[LDA] monoclinic strontium zirconium palladium telluride SrZrPdTe3 (space group #11), Fe dopant on a Pd site (Fe(Pd)), site fraction 1/4 (remark: doubtful: the moment doesn't fit the electron count, so bands are partly filled on this k-mesh): net spin magnetic moment per cell = 2.305 μB, largest single-site spin moment (m_max) = 2.471 μB
[r2SCAN] orthorhombic sodium iron selenide Na2FeSe2 (space group #72), neutral Fe self-interstitial (Fe(i)), 30-atom host supercell (remark: not the ground state): net spin magnetic moment per cell = 26 μB, largest single-site spin moment (m_max) = 3.372 μB